First-principles data

Within r²SCAN+D4, the (2-1-13) surface of Ir2Si3Te3 (R-3) is found to have a surface energy γ of 1.25 J m⁻².
the (10-2) Bi<sub>3</sub>SbTe<sub>6</sub> surface (P2<sub>1</sub>/m, monoclinic) was studied in r²SCAN+rVV10, where its surface energy γ equals 0.20 J m⁻².